Task: estimate the SCAN+rVV10 result for FrRbK2Cl4 (space group P2/m).
Answer: onset of the high-absorption region (α ≥ 10/μm) 6.252 eV, optical reflectance for 589 nm light 5.650 %, index of refraction at 589 nm 1.624, k (589 nm) 0.000, index of refraction at 193 nm 1.994 and k (193 nm) 0.214

Q: What does r2SCAN give for Zn5HgS5Se (space group P3m1) (uniaxial [0001] strain of -2.4%, laterally clamped)?
A: The onset of the high-absorption region (α ≥ 10/μm) is 3.503 eV, the optical reflectance for 589 nm light is 20.00 %, the index of refraction at 589 nm is 2.612, the k (589 nm) is 0.116, the index of refraction at 193 nm is 2.508 and the k (193 nm) is 1.911.

Q: What does r2SCAN give for Ag4C4N4Te3S (space group Pm) ((001) biaxial strain, ε_∥ = +4.5%, ε_⊥ = 0)?
A: The onset of the high-absorption region (α ≥ 10/μm) is 3.028 eV, the optical reflectance for 589 nm light is 15.80 %, the index of refraction at 589 nm is 2.319, the index of refraction at 193 nm is 1.723 and the k (193 nm) is 0.962.

Task: estimate the r2SCAN result for SrN6 (space group P21/m) (uniaxial [100] strain of +1.5%, laterally clamped).
Answer: onset of the high-absorption region (α ≥ 10/μm) 4.752 eV, optical reflectance for 589 nm light 11.55 %, index of refraction at 589 nm 2.029, k (589 nm) 0.000, index of refraction at 193 nm 1.026 and k (193 nm) 2.526

Q: What does r²SCAN+D3(BJ) give for Ti2HfS4Se2 (space group P-3m1) (with the lattice vectors of HfZr2S4Se2)?
A: The onset of the high-absorption region (α ≥ 10/μm) is 1.337 eV, the optical reflectance for 589 nm light is 35.68 %, the index of refraction at 589 nm is 3.180, the k (589 nm) is 1.517, the index of refraction at 193 nm is 1.734 and the k (193 nm) is 1.519.

Q: What does r2SCAN give for Y2S3 (space group Fddd)?
A: The onset of the high-absorption region (α ≥ 10/μm) is 3.049 eV, the optical reflectance for 589 nm light is 19.95 %, the index of refraction at 589 nm is 2.614, the k (589 nm) is 0.000, the index of refraction at 193 nm is 2.254 and the k (193 nm) is 1.553.
Experiment gives Y2S3 (P21/m) a refractive index of 2.61 (at 589 nm).

Task: estimate the mTASK result for Bi2SiN2O2 (space group P-3m1) (on the lattice of Bi2CN2O2).
Answer: onset of the high-absorption region (α ≥ 10/μm) 2.203 eV, optical reflectance for 589 nm light 24.68 %, index of refraction at 589 nm 2.914, k (589 nm) 0.393, index of refraction at 193 nm 2.451 and k (193 nm) 1.087

Task: estimate the HSE06 result for YNaSSe (space group R3m) (strained +3% in shear between [0001] and [1-100]).
Answer: onset of the high-absorption region (α ≥ 10/μm) 3.945 eV, optical reflectance for 589 nm light 16.36 %, index of refraction at 589 nm 2.359, k (589 nm) 0.000, index of refraction at 193 nm 2.592 and k (193 nm) 1.143